At the r²SCAN-D4//PBE0-D3(BJ) level, the gas-phase reaction W(OMe)6 → W(OMe)5 + OMe (remark: not checked against measurements) shows an enthalpy of bond dissociation at 298 K of 336.1 kJ/mol.
According to ωB97M-V//PBE0-D3(BJ), the gas-phase reaction VO(OH)3 → VO(OH)2 + OH (remark: not checked against measurements; unsure, as CCSD(T) disagrees) has an enthalpy of bond dissociation at 298 K of 375.7 kJ/mol, a Gibbs free energy change of the reaction at 298 K and 1 bar of 325 kJ/mol, a Gibbs free energy change of the reaction at 500 K and 1 bar of 291 kJ/mol and a Gibbs free energy change of the reaction at 700 K and 1 bar of 258 kJ/mol.
According to ωB97M(2)//PBE0-D3(BJ), the gas-phase reaction Mn(CO)5 → Mn(CO)4 + CO (remark: this method missed its lab check; far from the other functionals; a ground state's spin is unsure) has an enthalpy of bond dissociation at 298 K of 237.3 kJ/mol.
At the ωB97M(2)//PBE0-D3(BJ) level, the gas-phase reaction TeCl(NEt2) → TeCl + NEt2 (remark: not checked against measurements; spin-orbit coupling is treated only roughly) shows an enthalpy of bond dissociation at 298 K of 201.8 kJ/mol.
According to ωB97M(2)//PBE0-D3(BJ), the gas-phase reaction Te(OEt)2 → Te(OEt) + OEt (remark: not checked against measurements) has an enthalpy of bond dissociation at 298 K of 242.9 kJ/mol.
At the ωB97M(2)//PBE0-D3(BJ) level, the gas-phase reaction FeCp(SiH3)(CO)2 → FeCp(CO)2 + SiH3 (remark: not checked against measurements; far from the other functionals) shows an enthalpy of bond dissociation at 298 K of 341.8 kJ/mol.
At the ωB97M(2)//PBE0-D3(BJ) level, the gas-phase reaction MgCl(OtBu) → MgCl + OtBu (remark: not checked against measurements) shows an enthalpy of bond dissociation at 298 K of 389.6 kJ/mol.
At the CCSD(T)//PBE0-D3(BJ) level, the gas-phase reaction Ni(MeCp)(allyl) → Ni(allyl) + MeCp (remark: not checked against measurements; a large T1 diagnostic) shows an enthalpy of bond dissociation at 298 K of 440.1 kJ/mol.
According to CCSD(T)//PBE0-D3(BJ), the gas-phase reaction CI4 → CI3 + I has an enthalpy of bond dissociation at 298 K of 158.9 kJ/mol.
At the ωB97M-V//PBE0-D3(BJ) level, the gas-phase reaction SiI3 → SiI2 + I shows an enthalpy of bond dissociation at 298 K of 131.2 kJ/mol, a Gibbs free energy change of the reaction at 298 K and 1 bar of 94 kJ/mol, a Gibbs free energy change of the reaction at 500 K and 1 bar of 67 kJ/mol and a Gibbs free energy change of the reaction at 700 K and 1 bar of 40 kJ/mol.
According to ωB97M(2)//PBE0-D3(BJ), the gas-phase reaction GaCl2(NHEt) → GaCl2 + NHEt (remark: not checked against measurements) has an enthalpy of bond dissociation at 298 K of 344.0 kJ/mol.
At the CCSD(T)//PBE0-D3(BJ) level, the gas-phase reaction SeMe(iBu) → SeMe + iBu shows an enthalpy of bond dissociation at 298 K of 262.4 kJ/mol.
According to ωB97M(2)//PBE0-D3(BJ), the gas-phase reaction MnCp(CO)2(CNMe) → MnCp(CO)(CNMe) + CO (CNMe: methyl isocyanide) (remark: this method missed its lab check; far from the other functionals) has an enthalpy of bond dissociation at 298 K of 301.7 kJ/mol.
According to PBE0-D3(BJ), the gas-phase reaction InMe(NMe2)2 → In(NMe2)2 + Me (remark: not checked against measurements) has an enthalpy of bond dissociation at 298 K of 247.4 kJ/mol and an entropy of reaction at 298 K and 1 bar of 142 J/(mol K).
At the CCSD(T)//PBE0-D3(BJ) level, the gas-phase reaction Zr(OEt)4 → Zr(OEt)3 + OEt (remark: not checked against measurements) shows an enthalpy of bond dissociation at 298 K of 477.2 kJ/mol.
At the ωB97M-V//PBE0-D3(BJ) level, the gas-phase reaction Mo(O)Me4 → Mo(O)Me3 + Me shows an enthalpy of bond dissociation at 298 K of 131.0 kJ/mol, a Gibbs free energy change of the reaction at 298 K and 1 bar of 77 kJ/mol, a Gibbs free energy change of the reaction at 500 K and 1 bar of 41 kJ/mol and a Gibbs free energy change of the reaction at 700 K and 1 bar of 5 kJ/mol.
At the ωB97M-V//PBE0-D3(BJ) level, the gas-phase reaction Zr(NMe2)4(thf) → Zr(NMe2)4 + THF (thf: tetrahydrofuran) (remark: not checked against measurements) shows an enthalpy of bond dissociation at 298 K of 57.2 kJ/mol, a Gibbs free energy change of the reaction at 298 K and 1 bar of 2 kJ/mol, a Gibbs free energy change of the reaction at 500 K and 1 bar of -36 kJ/mol and a Gibbs free energy change of the reaction at 700 K and 1 bar of -73 kJ/mol.
According to ωB97M(2)//PBE0-D3(BJ), the gas-phase reaction Sn(NH2)4 → Sn(NH2)3 + NH2 (remark: not checked against measurements) has an enthalpy of bond dissociation at 298 K of 314.6 kJ/mol.
According to ωB97M-V//PBE0-D3(BJ), the gas-phase reaction SnMe3(SMe) → SnMe3 + SMe (remark: not checked against measurements) has an enthalpy of bond dissociation at 298 K of 298.4 kJ/mol, a Gibbs free energy change of the reaction at 298 K and 1 bar of 252 kJ/mol, a Gibbs free energy change of the reaction at 500 K and 1 bar of 218 kJ/mol and a Gibbs free energy change of the reaction at 700 K and 1 bar of 184 kJ/mol.
According to ωB97M(2)//PBE0-D3(BJ), the gas-phase reaction Mo(vinyl)F5 → MoF5 + vinyl (remark: not checked against measurements) has an enthalpy of bond dissociation at 298 K of 142.5 kJ/mol.
According to CCSD(T)//PBE0-D3(BJ), the gas-phase reaction AlMe(NMe2)2 → Al(NMe2)2 + Me (remark: not checked against measurements) has an enthalpy of bond dissociation at 298 K of 350.4 kJ/mol.
According to r²SCAN-D4//PBE0-D3(BJ), the gas-phase reaction SiH3(NH2) → SiH3 + NH2 (remark: not checked against measurements) has an enthalpy of bond dissociation at 298 K of 399.6 kJ/mol.
At the CCSD(T)//PBE0-D3(BJ) level, the gas-phase reaction Te(NMe2)2 → Te(NMe2) + NMe2 (remark: not checked against measurements) shows an enthalpy of bond dissociation at 298 K of 184.4 kJ/mol.
At the ωB97M(2)//PBE0-D3(BJ) level, the gas-phase reaction BeH2 → BeH + H (remark: not checked against measurements) shows an enthalpy of bond dissociation at 298 K of 389.8 kJ/mol.